Fr2Cu2VTe4 [C222]; HSE06; calculated bandgap E_g for a single spin orientation 2.07 eV
Mg3OsO6 [R-3]; HSE06; calculated bandgap E_g for a single spin orientation 2.97 eV
CsCoRu2O8 [R-3]; HSE06; calculated bandgap E_g for a single spin orientation 2.98 eV
LiAm2Br6 [C2/m]; HSE06; calculated bandgap E_g for a single spin orientation 5.02 eV